First-principles data

When B2 TiCo is calculated with BLYP, the density of states within about 0.2 eV of the Fermi level is 0.989 states/eV per atom, the mean Fermi velocity is 3.169 10⁵ m/s, the spin polarisation near the Fermi level is 33.97 % and the largest spin moment on one atom is 0.895 μB. We ran LDA on CoNiAl4 in R-3m and found that its density of states within about 0.2 eV of the Fermi level is 0.538 states/eV per atom. When HgZnSeTe in R3m, No. 160 is calculated with PBE+D3, the density of states within about 0.2 eV of the Fermi level is 0.524 states/eV per atom and the mean Fermi velocity is 5.359 10⁵ m/s. We ran SCAN on Fe2Pt3Ni3 in Pmm2 and found that its density of states within about 0.2 eV of the Fermi level is 0.538 states/eV per atom, its spin polarisation near the Fermi level is -46.82 % and its largest spin moment on one atom is 3.374 μB. When hcp Rh in P63/mmc, No. 194 (at 3 GPa) is calculated with PBEsol, the density of states within about 0.2 eV of the Fermi level is 1.589 states/eV per atom and the mean Fermi velocity is 3.959 10⁵ m/s. We ran LDA on WMoN2 in P3m1 and found that its density of states within about 0.2 eV of the Fermi level is 0.351 states/eV per atom. When Ti2CoCu in P4/mmm, No. 123 (+1% biaxial strain in the (100) plane, other dimensions held) is calculated with LDA, the density of states within about 0.2 eV of the Fermi level is 1.325 states/eV per atom and the mean Fermi velocity is 2.394 10⁵ m/s. When GdLaRu4Si4 in Cmmm (-0.5% biaxial strain in the (010) plane) is calculated with PBEsol, the density of states within about 0.2 eV of the Fermi level is 0.531 states/eV per atom, the spin polarisation near the Fermi level is -4.12 %, the largest spin moment on one atom is 6.807 μB, the energy relative to the unstrained cell is 0.916 meV/atom and the mean in-plane stress, positive in tension is -1.526 GPa.